Calculated properties

According to transition-state theory on optB88-vdW//r2SCAN+rVV10, bis(tert-butylimido)bis(dimethylamido)molybdenum adsorbed on non-crystalline SiO2 with 4.1 surface OH groups per square nanometer (1.45 nm² cell, gas at 10 Pa) (remark: not checked against measurements; one patch of a glass that a learned potential made; the slab has a lower form) has a log10 of the equilibrium fractional coverage by the intact molecule, ignoring reactions (250 °C) of -2.5.

At the DD-PBE0 level, an O vacancy that has trapped two H in amorphous Ga–Zn oxide of composition Ga:Zn = 5:1 (mean over sites) (remark: a learned potential made the glass; not checked against measurements) shows a transition level below conduction band (+2/0) of 0.67 eV and a transition level below conduction band (+2/0, after any downhill hop at each charge) of 0.80 eV.